With HSE06 ΔSCF on r²SCAN+rVV10 geometries, we obtain for an F atom (in F5W; bonded to W, and to Ga of the surface; F-W 2.28 Å, F-surface Ga 1.84 Å) of reacted WF6 (split into F5W (on Ga and O) and F (on Ga)) on bare β-Ga2O3 (010) surface (adsorbed at an areal density of 0.73/nm²) (remark: its lab check passed, but had no case like this; the surface is metastable, as it has a lower form; other products may be lower) a F 1s BE (vs. E_vac of the adsorbate-free surface, one-point calibration to experiment) of 690.85 eV.
Calculations on the transition state for diffusion of N into the Si-terminated IrSi(011) surface (axes b < a < c, the most weakly bound atom of an adsorbed layer of 5.1 N atoms/nm² (4 per cell), with the others left on the surface, between its most stable site on the surface and that up to 2.15 Å deep) with rev-vdW-DF2 (remark: the layer reconstructs the surface, and other reconstructions may be lower; a whole plane shifted sideways, so it may depend on the slab's size; the saddle leads to a state with another adatom moved) yield a signed vertical distance of N above the clean slab's top atoms of -1.54 Å, a nearest N–Si separation of 1.75 Å, a nearest N–Ir separation of 1.99 Å, a distance from N to its nearest N neighbor in the adlayer of 2.43 Å and a Bader charge of the nitrogen atom of -1.45 e.
With LAK on r²SCAN geometries, we obtain for an O atom (bonded to 2 In and 2 Zn; 2.92 Å from the defect) at two interstitial H from a split H2 (charge 0; as one H on metal and a hydroxyl; the metals nearest to either H are Zn at 1.7 Å, Zn at 2.0 Å, In at 2.5 Å, In at 2.6 Å and In at 2.6 Å) in amorphous In-Ga-Zn oxide (In:Ga:Zn = 5:1:3) (remark: such values missed their lab check; a learned potential made the glass) a ¹⁷O quadrupole coupling constant (C_Q) of 3.43 MHz.
Calculations on the reaction cod* → cyclo[CCH2CH2CHCHCH2CH2CH]* + H* on Ir(100) (cod: 1,5-cyclooctadiene) with r²SCAN+rVV10//rev-vdW-DF2 (remark: the same calculation in rev-vdW-DF2 missed its lab check) yield a transition-state energy relative to the adsorbed reactant of 0.51 eV and an ETS relative to the gas-phase reactant of -2.78 eV.
With r²SCAN+rVV10, we obtain for a single Au adatom on monolayer h-BN under 1.5% of biaxial tension (remark: this method missed its lab check on barriers) an adatom migration barrier for hopping in the most favorable direction of 0.100 eV.
Calculations on HF-induced Si–C bond scission in SiF3–CH3 (low-k OSG cluster model) in water (3 added explicit waters, c(etchant) = 1 mol/L, along the associative path) with ωB97M-V/C-PCM//B3LYP-D4 (remark: this method missed its lab check) yield a free energy of the product complex with respect to the isolated reactants at 25 °C of -72.4 kJ mol⁻¹.
Calculations on an O atom (bonded to 3 Ga at 1.80 to 2.04 Å) in a-InGaO (In:Ga = 1:5) (no defects, quench #7) with HSE06 on r²SCAN geometries (remark: such values missed their lab check; a learned potential made the glass) yield a ¹⁷O quadrupole coupling constant (C_Q) of 5.80 MHz.
Calculations on Ni(tmeda)Cl adsorbed on Al-terminated Ni2Al3(10-11) (tmeda: tetramethylethylenediamine) with rev-vdW-DF2 yield a minimum adsorbate–surface Ni–Al distance of 2.34 Å, a minimum adsorbate–surface N–Al distance of 2.27 Å, a minimum adsorbate–surface Cl–Al distance of 2.32 Å, an adsorbate Ni–N bond length of 2.11 Å, a r_max(C–N), adsorbate-internal bonds of 1.50 Å and a C–C bond length in the adsorbate of 1.52 Å.
Calculations on an In atom (with a share of the trapped electrons; neighbours O at 2.08, 2.25, 2.28, 2.28 and 2.29 Å; nearest metal In at 3.01 Å; 2.08 Å from the defect) at an O vacancy (charge 0; the missing O was bonded to 3 In and 1 Ga; nearest metals In at 2.0 Å, In at 2.1 Å, In at 2.1 Å, Ga at 2.3 Å and Ga at 4.0 Å) in a-InGaO (In:Ga = 2:1) with DFT-r2SCAN (remark: not checked against measurements; a learned potential made the glass; it may ionize in a larger cell; with the core hole its sign may differ) yield an initial-state In 1s core-level binding energy shift relative to the In average in the defect-free film of 0.30 eV and an In 1s binding energy shift in the initial-state approximation, relative to the same atom without the defect of 0.25 eV.
Calculations on the etch step H(g) → H (on the site's neighbour Si), with the surface's Si-Si parted (the first reaction of H• near the Ge-Si back bond of (*Ge)(*Si)(*SiF)GeF) on Si0.5Ge0.5(100)-(2×1), with one F on each dimer atom (near the site: one Si that starts bonded to Si at 2.34, Si at 2.37, Si at 2.37 and Ge at 2.40 Å, 1.22 nm² cell) with r²SCAN+rVV10 (remark: one random arrangement of the alloy) yield an outward supercell dipole with surface-bound products minus that of the starting surface of -0.05 e Å.
With DFT-r2SCAN, we obtain for the Mg_{Si}-F_{i} complex in 4H-silicon carbide (4H polytype, charge +1, C1 but nearly Cs symmetry, atom: the defect's F, with 1 C and 1 Mg as neighbours) (remark: the ground state's spin is unsure) an angle at the fluorine atom between its bonds to C and Mg of 151 deg.
Calculations on a Ge dangling bond (backed by two Ge and one Si) with added OH near the interface of SiO2 on relaxed Si0.25Ge0.75(001) (0.5 Å from interface 2 on the Si0.25Ge0.75 side) with DFT-HSE06 (remark: one site in one model; shallow levels aren't counted; a lower structure may be missing) yield a stable charge state q for EF anywhere in the Si0.25Ge0.75 band gap of 0.00 e.
With transition-state theory on HSE06-D3(BJ)//r²SCAN+rVV10, we obtain for the reaction O-SiH3* + Me2NNH2 → O-SiH2(NHNMe2)* + H2 (co-reactant's ligand exchange; following O-H* + SiH3(NiPr2) → O-SiH3* + HNiPr2; the grafted Si is bonded to one O of the surface) on α-cristobalite SiO2(101) with 4.9 single silanols per nm² (1.63 nm² cell) (remark: r2SCAN+rVV10 missed its lab check on barriers) a base-10 logarithm of the forward reaction rate constant (s⁻¹) from the adsorbed complex at 300 °C of -0.9 and a base-10 logarithm of the forward reaction rate constant (s⁻¹) from the adsorbed complex at 400 °C of 0.9.
With harmonic transition-state theory on rev-vdW-DF2, we obtain for the cleavage of CHOH* into HCO* and H* on the Al/Cu-terminated (101) surface of θ-phase CuAl2 (remark: this method missed its lab check on barriers) a log10 of the forward rate coefficient in s⁻¹ at 200 °C of 7.9, a log10 of the forward rate coefficient in s⁻¹ at 300 °C of 8.8 and a log10 of the forward rate coefficient in s⁻¹ at 400 °C of 9.4.
Calculations on Ru (P63/mmc) (in shear on (11-22) along [-1-123], other stresses relaxed) with RPBE (remark: past the first instability in r2SCAN) yield a true (Cauchy) shear stress when sheared by 10.5% of 19.0 GPa, a true (Cauchy) shear stress when sheared by 12.2% of 20.8 GPa, a true (Cauchy) shear stress when sheared by 14% of 21.9 GPa, a true (Cauchy) shear stress when sheared by 15.1% of 22.1 GPa, a true (Cauchy) shear stress when sheared by 16.3% of 21.9 GPa and a true (Cauchy) shear stress when sheared by 17.5% of 21.1 GPa.
Calculations on the ligand-exchange pathway from Sn(CH3)4 + BH3 to SnH(CH3)3 + BH2CH3 in the gas phase with transition-state theory with Eckart tunneling on PBE0-D3(BJ)//ωB97X-D3(BJ) (remark: not checked against measurements) yield a log10 of the high-pressure-limit rate constant (cm³ molecule⁻¹ s⁻¹) at 100 °C of -14.0, a log10 of the high-pressure-limit rate constant (cm³ molecule⁻¹ s⁻¹) at 200 °C of -13.7, a log10 of the high-pressure-limit rate constant (cm³ molecule⁻¹ s⁻¹) at 300 °C of -13.4 and a log10 of the high-pressure-limit rate constant (cm³ molecule⁻¹ s⁻¹) at 400 °C of -13.3.